Computed values

As2 Cd1 in I4_122, #98, -1.6% uniaxial strain along [110]; PET-OMat-S (machine-learned potential); Tr(κ_L)/3 at 300 K: 2.001 W/m·K; phonon thermal conductivity κ_ph in the plane normal to c at 300 K: 1.489 W/m·K; lattice thermal conductivity parallel to c (300 K): 3.024 W/m·K; mean κ_lat of the monoisotopic crystal at T = 300 K: 2.010 W/m·K